bare Si(100)-p(2×2) surface with asymmetric dimers, recoil ejection of Si from the surface, kick along the outward normal to the Si atom, which has 4 Si-Si bonds to the surface and lies 1.46 Å below the highest atom, 1.18 nm² cell at 0 K; r2SCAN molecular dynamics (remark: not checked against measurements); estimated outward kinetic energy of the ejected Si atom after a recoil of 10.49 eV: 0.58 eV; estimated outward kinetic energy of the ejected Si atom after a recoil of 11.61 eV: 1.79 eV